Calculations on a (111) slab of LaB₆ [Pm-3m] (4.8 Å film) with PW91 yield a VBM depth below vacuum of 4.11 eV.
With DFT (PBE), we obtain for a (010) slab of Ge₂N₂O [Cmc2₁] (8.8 Å film) a CBM depth below vacuum of 4.94 eV.
With DFT (PBE), we obtain for a (11-20) slab of Y₂C (about 7 Å thick, with Lu for the outermost Y) a DOS within ~0.2 eV of EF of 0.801 states/eV per atom.
Calculations on MgSnPbBr₆ [P312] with DFT (PBEsol) yield a B0 of 33 GPa.